Computed values

At the r2SCAN+D3(BJ) level, B3N2P (space group Fmm2) shows a median energy of the optical transitions of 5.009 eV.
At the mBEEF level, HfTiW2C3 (hafnium titanium tungsten carbide) (space group Cm) shows a volume of 11.7 Å³/atom.
At the PET-OMat-S (machine-learned potential) level, Ga5N2P2Sb (space group I-4m2) shows an elastic constant C44 of 50.16 GPa, a Poisson's ratio (Hill average) of 0.288, a longitudinal speed of sound in a polycrystal of 5.188 km/s, a transverse speed of sound in a polycrystal of 2.833 km/s and an elastic Debye temperature of 356.8 K.
At the PBEsol level, Ge2SnS2Te (space group P3m1) shows an energy of formation of -0.26 eV/atom.
At the MACE-MPA-0 (machine-learned potential) level, MgScAlHfO6 (space group R3) shows an elastic constant C44 of 78.92 GPa, a Poisson's ratio (Hill average) of 0.281, a longitudinal speed of sound in a polycrystal of 7.095 km/s, a transverse speed of sound in a polycrystal of 3.917 km/s and an elastic Debye temperature of 583.8 K.
At the PBEsol level, NbRuCoPt (space group Pmmm) (+1.5% biaxial strain in the (001) plane) shows a density of states within about 0.2 eV of the Fermi level of 0.795 states/eV per atom, a mean Fermi velocity of 3.552 10⁵ m/s, an energy relative to the unstrained cell of 8.740 meV/atom and a mean in-plane stress, positive in tension of 6.765 GPa.
At the EAM (force field) level, Fe3CoPd4 (space group C2/m) shows a lowest optical phonon at the zone centre (negative if imaginary) of 89.61 cm⁻¹.
At the PBEsol level, BaZr4O9 (space group Pmmn) (on the lattice of BaTi4O9) shows a hole mass (harmonic mean over directions) of 1.524 m_e.